Calculated properties

Formula & Case & Theory & Remark & Result \\
\hline
bare TiN(100) & C atom (in C4H10N; bonded to 3 H and C; one of 3 alike) of the adsorbed product of the step SiH2(NHtBu)2 → SiH2(NHtBu)* + NHtBu*, coverage 0.86 per nm² & r2SCAN on r2SCAN+rVV10 geometries & the program warned about the relaxation's electronic state; the product may have lower forms & Bader atomic charge q(C) in the electronic ground state 0.06 e; peak-to-peak variation of the initial-state carbon 1s shift among like atoms 0.26 eV \\
amorphous HfO2 with 6.7 OH per nm² & C atom (in C4H10O3P; bonded to 2 H and 2 C; one of 2 alike) of reacted BuPO3H2 (split into C4H10O3P (on Hf) and H (on O)), coverage 0.42 per nm² & r2SCAN on r2SCAN+rVV10 geometries & one small patch, and a learned potential made the glass; other products may be lower & Bader atomic charge q(C) in the electronic ground state 0.04 e; Bader charge on C in the core-hole state, including the charge of the hole -1.04 e; number of electrons gained by the adsorbate on core-hole formation from Bader analysis, which overestimates the charge transfer 0.07; peak-to-peak variation of the initial-state carbon 1s shift among like atoms 0.06 eV \\
clean C54-TiSi2(001) slab & C atom (bonded to 2 Si and 3 Ti of the surface) of reacted CF (split into C (on Si and Ti) and F (on Ti)), θ = 0.64 nm⁻² & r2SCAN on r2SCAN+rVV10 geometries & the thin slab distorts; the surface is metastable, as it has a lower form; other products may be lower & Bader atomic charge q(C) in the electronic ground state -2.54 e; Bader charge on C in the core-hole state, including the charge of the hole -2.28 e; number of electrons gained by the adsorbate on core-hole formation from Bader analysis, which overestimates the charge transfer 0.74 \\
Si0.5Ge0.5(100) slab with one Si-bound OH and one Ge-bound H per dimer, alternating between the two sides of the row & C atom (in C4F6; bonded to 2 F and C) of reacted hexafluorobutadiene (inserted into a surface Ge-Si bond), θ = 0.82 nm⁻² & r2SCAN on r2SCAN+rVV10 geometries & one random arrangement of the alloy; other products may be lower; less sure, as electrons probably drifted into a level that the hole pulls down & Bader charge on C in the core-hole state, including the charge of the hole 0.26 e; number of electrons gained by the adsorbate on core-hole formation from Bader analysis, which overestimates the charge transfer 0.37 \\
hydroxylated hexagonal La2O3(0001), with 10.0 OH per nm² & C atom (in C5H7O2; bonded to H and 2 C) of reacted acetylacetone (enol) (split into C5H7O2 (on La) and H (on O)), coverage 0.83 per nm² & r2SCAN on r2SCAN+rVV10 geometries & one of several forms of this termination; the surface is metastable, as it has a lower form; other products may be lower & Bader atomic charge q(C) in the electronic ground state 0.00 e \\
a-SiO2 with OH coverage of 4.1 nm⁻² & C atom (in a molecule with no bond to the surface; bonded to 3 H and C; one of 2 alike) of intact adsorbed HNEt2, θ = 0.69 nm⁻² & r2SCAN on r2SCAN+rVV10 geometries & one small patch, and a learned potential made the glass; the surface is metastable, as it has a lower form; at best metastable, as a reacted form is lower & Bader atomic charge q(C) in the electronic ground state 0.04 e; Bader charge on C in the core-hole state, including the charge of the hole -1.11 e; number of electrons gained by the adsorbate on core-hole formation from Bader analysis, which overestimates the charge transfer 0.07; peak-to-peak variation of the initial-state carbon 1s shift among like atoms 0.18 eV \\
bare NiAl(110) & C atom (in a molecule with no bond to the surface; bonded to 3 C and Pt) of intact adsorbed Pt(MeCp)Me3, coverage 1.08 per nm² & r2SCAN on r2SCAN+rVV10 geometries & a charge-transfer final state, so the main line may lie higher & Bader charge on C in the core-hole state, including the charge of the hole -1.21 e; number of electrons gained by the adsorbate on core-hole formation from Bader analysis, which overestimates the charge transfer 0.45 \\
bare zinc-blende ZnS(110) & C atom (bonded to 2 O and C) of intact adsorbed acetic acid, θ = 0.82 nm⁻² & r2SCAN on r2SCAN+rVV10 geometries & less sure, as electrons probably drifted into a level that the hole pulls down & Bader charge on C in the core-hole state, including the charge of the hole 0.41 e; number of electrons gained by the adsorbate on core-hole formation from Bader analysis, which overestimates the charge transfer 0.46 \\